Simulation summary

We ran r²SCAN+rVV10 on a 4-atom Ag cluster on monolayer 1T-SnS2 (lowest form found, unreacted with the surface) (remark: this method missed its lab check) and found that its binding energy per atom relative to isolated adatoms (positive = bound) is 0.29 eV, its energy cost of splitting off one atom as an isolated adatom is 0.55 eV, its formation energy per atom with respect to bulk metal is 1.12 eV, its E_bind per atom, free-atom reference (positive = stable) is 2.05 eV and its ΔE of fission into supported clusters of size 2 and 2 is 1.72 eV.
We ran rev-vdW-DF2 on W_6 cluster on the clean GaN(10-10) surface (lowest form found, unreacted with the surface) (remark: the same calculation in r2SCAN+rVV10 missed its lab check; the intact adatom is only metastable; a larger cell may hold a lower, longer shape) and found that its binding energy per atom relative to isolated adatoms (positive = bound) is 1.46 eV.
We ran r²SCAN+rVV10 on a 3-atom Pt cluster on Si(100)-(2×1), with one H on each dimer atom (lowest form found, including any reaction with the surface) (remark: this method missed its lab check; an atom lies within the surface; it reacts with the surface, and a lower structure may well be missing) and found that its binding energy per atom relative to isolated adatoms (positive = bound) is 0.33 eV and its formation energy per atom with respect to bulk metal is 0.38 eV.
We ran r²SCAN+rVV10 on Sn_4 cluster on the clean TiC(100) surface (lowest form found, unreacted with the surface) (remark: this method missed its lab check) and found that its binding energy per atom relative to isolated adatoms (positive = bound) is 1.01 eV, its energy cost of splitting off one atom as an isolated adatom is 1.46 eV, its E_bind per atom, free-atom reference (positive = stable) is 3.87 eV and its ΔE of fission into supported clusters of size 2 and 2 is 1.34 eV.
When 3-atom Sb cluster on the clean buckled-dimer Ge(100)-p(2×2) surface (lowest form found, unreacted with the surface) is calculated with PBEsol (remark: the same calculation in r2SCAN+rVV10 missed its lab check; may include a change of the surface itself; the intact adatom is only metastable), the binding energy per atom relative to isolated adatoms (positive = bound) is 0.39 eV and the energy cost of splitting off one atom as an isolated adatom is -0.05 eV.
We ran r²SCAN+rVV10 on a 3-atom Ni cluster on hydroxylated monoclinic HfO2(-111), with 2.3 terminal OH and 2.3 bridging OH per nm² (lowest form found, unreacted with the surface) (remark: this method missed its lab check; rests on an intact structure that is metastable against reacting with the surface) and found that its binding energy per atom relative to isolated adatoms (positive = bound) is 0.22 eV, its energy cost of splitting off one atom as an isolated adatom is 0.56 eV, its formation energy per atom with respect to bulk metal is 1.87 eV and its E_bind per atom, free-atom reference (positive = stable) is 2.97 eV.
When Ti_2 adsorbed on the (2×1) O/Mo(110) surface with 0.50 ML O in triply coordinated sites (lowest form found, including any reaction with the surface) is calculated with RPBE (remark: the same calculation in r2SCAN+rVV10 missed its lab check; it reacts with the surface, and a lower structure may well be missing), the binding energy per atom relative to isolated adatoms (positive = bound) is 0.91 eV, the formation energy per atom with respect to bulk metal is -1.11 eV and the E_bind per atom, free-atom reference (positive = stable) is 5.92 eV.
We ran r²SCAN+rVV10 on In_2 cluster on the clean RuAl(110) surface (lowest form found, unreacted with the surface) (remark: this method missed its lab check; the program warned about an electronic state; the slab's magnetism may be an artefact) and found that its binding energy per atom relative to isolated adatoms (positive = bound) is 0.03 eV, its energy cost of splitting off one atom as an isolated adatom is 0.06 eV and its E_bind per atom, free-atom reference (positive = stable) is 3.55 eV.
We ran r²SCAN+rVV10 on a 3-atom Pt cluster on bare rutile TiO2(110) (lowest form found, unreacted with the surface) (remark: this method missed its lab check; depends on the slab's thickness) and found that its binding energy per atom relative to isolated adatoms (positive = bound) is 1.33 eV, its energy cost of splitting off one atom as an isolated adatom is 2.26 eV, its formation energy per atom with respect to bulk metal is 2.21 eV and its E_bind per atom, free-atom reference (positive = stable) is 3.90 eV.
When Ni ad-cluster of 4 atoms on Pt(111) (lowest form found, unreacted with the surface) is calculated with r²SCAN+rVV10 (remark: this method missed its lab check; the program warned about an electronic state), the binding energy per atom relative to isolated adatoms (positive = bound) is 0.14 eV, the energy cost of splitting off one atom as an isolated adatom is 0.06 eV, the formation energy per atom with respect to bulk metal is 0.53 eV, the E_bind per atom, free-atom reference (positive = stable) is 4.32 eV and the ΔE of fission into supported clusters of size 2 and 2 is 0.62 eV.
We ran rev-vdW-DF2 on an adsorbed manganese cluster of 5 atoms on single-layer WS₂ (lowest form found, unreacted with the surface) (remark: the same calculation in r2SCAN+rVV10 missed its lab check) and found that its binding energy per atom relative to isolated adatoms (positive = bound) is 1.10 eV and its energy cost of splitting off one atom as an isolated adatom is 1.67 eV.
When the Co_3 cluster on H-terminated Si₀.₅Ge₀.₅(100)-(2×1) (one H per dimer atom) (lowest form found, including any reaction with the surface) is calculated with r²SCAN+rVV10 (remark: this method missed its lab check; an atom lies within the surface; it reacts with the surface, and a lower structure may well be missing), the binding energy per atom relative to isolated adatoms (positive = bound) is 0.38 eV.
When Nb ad-cluster of 5 atoms on Rh(111) (lowest form found, unreacted with the surface) is calculated with PBEsol (remark: the same calculation in r2SCAN+rVV10 missed its lab check), the binding energy per atom relative to isolated adatoms (positive = bound) is -0.25 eV, the energy cost of splitting off one atom as an isolated adatom is -0.09 eV, the formation energy per atom with respect to bulk metal is 0.28 eV and the ΔE of fission into supported clusters of size 3 and 2 is -0.14 eV.
When the Mg_n cluster (n = 3) on a clean wurtzite ZnO(10-10) slab (lowest form found, unreacted with the surface) is calculated with r²SCAN+rVV10 (remark: this method missed its lab check; a larger cell may hold a lower, longer shape; rests on an intact structure that is metastable against reacting with the surface), the binding energy per atom relative to isolated adatoms (positive = bound) is -0.10 eV, the energy cost of splitting off one atom as an isolated adatom is -0.47 eV, the formation energy per atom with respect to bulk metal is -0.13 eV and the E_bind per atom, free-atom reference (positive = stable) is 1.94 eV.
We ran HSE06+D3(BJ)//r²SCAN+rVV10 on Sb_6 cluster on the clean InP(110) surface (lowest form found, unreacted with the surface) (remark: the same calculation in r2SCAN+rVV10 missed its lab check) and found that its binding energy per atom relative to isolated adatoms (positive = bound) is 0.94 eV, its E_bind per atom, free-atom reference (positive = stable) is 3.09 eV and its ΔE of fission into supported clusters of size 4 and 2 is 1.43 eV.
When a 3-atom In cluster on TiN(111) capped by 1 ML F occupying the N sites of the following layer (lowest form found, unreacted with the surface) is calculated with PBEsol (remark: the same calculation in r2SCAN+rVV10 missed its lab check; a larger cell may hold a lower, longer shape; an idealized termination), the binding energy per atom relative to isolated adatoms (positive = bound) is 0.27 eV, the energy cost of splitting off one atom as an isolated adatom is 0.66 eV and the E_bind per atom, free-atom reference (positive = stable) is 1.19 eV.
We ran RPBE on supported In_3 cluster on bare β-phase Mo₂N(001) (lowest form found, unreacted with the surface) (remark: the same calculation in r2SCAN+rVV10 missed its lab check) and found that its binding energy per atom relative to isolated adatoms (positive = bound) is 0.09 eV, its energy cost of splitting off one atom as an isolated adatom is 0.29 eV and its E_bind per atom, free-atom reference (positive = stable) is 2.28 eV.
We ran PBEsol on a 6-atom Re cluster on a free monolayer of MoS2, with one top S in 16 missing (lowest form found, unreacted with the surface) (remark: the same calculation in r2SCAN+rVV10 missed its lab check; each separated part has a vacancy of its own) and found that its binding energy per atom relative to isolated adatoms (positive = bound) is 1.14 eV.
When Ni_3 adsorbed on the (2×1) O/W(110) surface with 0.50 ML O in triply coordinated sites (lowest form found, unreacted with the surface) is calculated with RPBE (remark: the same calculation in r2SCAN+rVV10 missed its lab check; a much lower form may have been missed; a cluster reacted with the surface in this method; the heaped form may be barely stable, or a saddle), the binding energy per atom relative to isolated adatoms (positive = bound) is 0.15 eV, the energy cost of splitting off one atom as an isolated adatom is 0.28 eV, the formation energy per atom with respect to bulk metal is 0.57 eV and the E_bind per atom, free-atom reference (positive = stable) is 3.57 eV.
We ran r²SCAN+rVV10 on a 6-atom palladium cluster adsorbed on the α-cristobalite SiO₂(101) surface bearing 2.4 trimethylsiloxy and 2.4 OH groups per nm² (lowest form found, unreacted with the surface) (remark: this method missed its lab check; may include a change of the surface itself; an atom lies within the surface; rests on an intact structure that is metastable against reacting with the surface) and found that its binding energy per atom relative to isolated adatoms (positive = bound) is 0.72 eV, its energy cost of splitting off one atom as an isolated adatom is 1.04 eV, its ΔE of fission into supported clusters of size 4 and 2 is 1.68 eV and its ΔE of fission into supported clusters of size 3 and 3 is 2.53 eV.
We ran PBEsol on Mg_4 cluster on the clean RuO₂(110) surface (lowest form found, unreacted with the surface) (remark: the same calculation in r2SCAN+rVV10 missed its lab check; rests on an intact structure that is metastable against reacting with the surface; the slab's magnetism may be an artefact) and found that its binding energy per atom relative to isolated adatoms (positive = bound) is 0.08 eV, its energy cost of splitting off one atom as an isolated adatom is 0.20 eV, its formation energy per atom with respect to bulk metal is -1.38 eV, its E_bind per atom, free-atom reference (positive = stable) is 3.09 eV and its ΔE of fission into supported clusters of size 2 and 2 is -0.19 eV.
When Ni ad-cluster of 2 atoms on Ir(111) (lowest form found, unreacted with the surface) is calculated with RPBE (remark: the same calculation in r2SCAN+rVV10 missed its lab check), the binding energy per atom relative to isolated adatoms (positive = bound) is 0.06 eV, the energy cost of splitting off one atom as an isolated adatom is 0.13 eV, the formation energy per atom with respect to bulk metal is 0.56 eV and the E_bind per atom, free-atom reference (positive = stable) is 3.58 eV.
When Nb_4 cluster on the clean MgO(100) surface (lowest form found, unreacted with the surface) is calculated with r²SCAN+rVV10 (remark: this method missed its lab check), the binding energy per atom relative to isolated adatoms (positive = bound) is 2.44 eV, the energy cost of splitting off one atom as an isolated adatom is 4.26 eV, the formation energy per atom with respect to bulk metal is 2.66 eV, the E_bind per atom, free-atom reference (positive = stable) is 4.10 eV and the ΔE of fission into supported clusters of size 2 and 2 is 3.61 eV.
We ran RPBE on Bi_4 adsorbed on pristine CoSi₂(111) with an outermost Si-Co-Si trilayer (lowest form found, unreacted with the surface) (remark: the same calculation in r2SCAN+rVV10 missed its lab check; a larger cell may hold a lower, longer shape) and found that its binding energy per atom relative to isolated adatoms (positive = bound) is -0.31 eV, its energy cost of splitting off one atom as an isolated adatom is -0.64 eV, its E_bind per atom, free-atom reference (positive = stable) is 2.81 eV and its ΔE of fission into supported clusters of size 2 and 2 is 0.12 eV.
We ran HSE06+D3(BJ)//r²SCAN+rVV10 on a 6-atom Ru cluster on monolayer MoTe2 (lowest form found, unreacted with the surface) (remark: the same calculation in r2SCAN+rVV10 missed its lab check; an atom lies within the surface; includes the cost of raising sunken adatoms to the surface; rests on an intact structure that is metastable against reacting with the surface; the program warned about an electronic state; its magnetic state differs between methods) and found that its binding energy per atom relative to isolated adatoms (positive = bound) is -0.42 eV.
When In ad-cluster of 5 atoms on Ag(111) (lowest form found, unreacted with the surface) is calculated with r²SCAN+rVV10 (remark: this method missed its lab check; a larger cell may hold a lower, longer shape), the binding energy per atom relative to isolated adatoms (positive = bound) is 0.33 eV, the energy cost of splitting off one atom as an isolated adatom is 0.56 eV, the E_bind per atom, free-atom reference (positive = stable) is 2.74 eV and the ΔE of fission into supported clusters of size 3 and 2 is 0.78 eV.
When an adsorbed magnesium cluster of 3 atoms on single-layer MoSe₂ (lowest form found, unreacted with the surface) is calculated with PBEsol (remark: the same calculation in r2SCAN+rVV10 missed its lab check), the binding energy per atom relative to isolated adatoms (positive = bound) is 0.35 eV, the energy cost of splitting off one atom as an isolated adatom is 0.68 eV, the formation energy per atom with respect to bulk metal is 0.93 eV and the E_bind per atom, free-atom reference (positive = stable) is 0.78 eV.
We ran PBEsol on Ti4 cluster adsorbed on the bare (100) surface of distorted cubic TaN (lowest form found, unreacted with the surface) (remark: the same calculation in r2SCAN+rVV10 missed its lab check; the intact adatom is only metastable; rests on an intact structure that is metastable against reacting with the surface; a soft, vacancy-free slab, unlike the real crystal) and found that its binding energy per atom relative to isolated adatoms (positive = bound) is 1.12 eV and its energy cost of splitting off one atom as an isolated adatom is 2.14 eV.
When Re_3 cluster on the clean ZrN(100) surface (lowest form found, unreacted with the surface) is calculated with RPBE (remark: the same calculation in r2SCAN+rVV10 missed its lab check), the binding energy per atom relative to isolated adatoms (positive = bound) is 1.05 eV, the energy cost of splitting off one atom as an isolated adatom is 1.69 eV, the formation energy per atom with respect to bulk metal is 2.59 eV and the E_bind per atom, free-atom reference (positive = stable) is 4.46 eV.
We ran PBEsol on a 2-atom nickel cluster supported on monolayer PtSe₂ in the 1T phase (lowest form found, unreacted with the surface) (remark: the same calculation in r2SCAN+rVV10 missed its lab check; rests on an intact structure that is metastable against reacting with the surface) and found that its binding energy per atom relative to isolated adatoms (positive = bound) is -0.03 eV, its energy cost of splitting off one atom as an isolated adatom is -0.06 eV, its formation energy per atom with respect to bulk metal is 1.92 eV and its E_bind per atom, free-atom reference (positive = stable) is 3.54 eV.
When a 6-atom Mn cluster on bare C54-TiSi2(001) (lowest form found, unreacted with the surface) is calculated with PBEsol (remark: the same calculation in r2SCAN+rVV10 missed its lab check; rests on an intact structure that is metastable against reacting with the surface; the thin slab distorts; the surface is metastable, as it has a lower form), the binding energy per atom relative to isolated adatoms (positive = bound) is 0.63 eV, the energy cost of splitting off one atom as an isolated adatom is 0.79 eV, the E_bind per atom, free-atom reference (positive = stable) is 3.71 eV, the ΔE of fission into supported clusters of size 4 and 2 is 0.49 eV and the ΔE of fission into supported clusters of size 3 and 3 is 0.07 eV.